Computed values

With PBE+D3(BJ), we obtain for a freestanding sheet of S4SnZr (C2/m) (1L nanosheet) a ΔE_f of -0.97 eV atom⁻¹.
With PBEsol+D3, we obtain for Cd5Se2Te3 (I-4m2) (remark: doubtful: it includes the strain energy of another functional's geometry) a ΔE_f of -0.37 eV atom⁻¹.
With MACE-MPA-0 (machine-learned potential), we obtain for Au2BaO4 (I41/a) a ΔE_f of -1.20 eV atom⁻¹.
With GGA-PBEsol, we obtain for InGa3As3Sb (Cm) a ΔE_f of -0.20 eV atom⁻¹.
With GGA-PBE, we obtain for As2BiGa3 (Cm) a ΔE_f of -0.19 eV atom⁻¹.
With DFT-LDA, we obtain for Hf2S8TiZr (P2/m) (remark: doubtful: it includes the strain energy of another functional's geometry) a ΔE_f of -1.61 eV atom⁻¹.
With GGA-PBEsol, we obtain for Al3RuTi2 (I-4m2) a ΔE_f of -0.47 eV atom⁻¹.
With r²SCAN+rVV10, we obtain for a freestanding sheet of S2Ti (P-3m1) (1L nanosheet) a ΔE_f of -1.53 eV atom⁻¹.